Simulation summary

compound & space group & system & functional & result \\
\hline
Ta2MoCo & P4/mmm & - & MACE-MPA-0 (machine-learned potential) & enthalpy of formation -0.2 eV atom⁻¹ \\
Cu3AsS4 & I-42m & Hg substituting for Cu (site 1 of 2), 1 in 15 & MACE-MPA-0 (machine-learned potential) & ΔE_sub 0.8 eV \\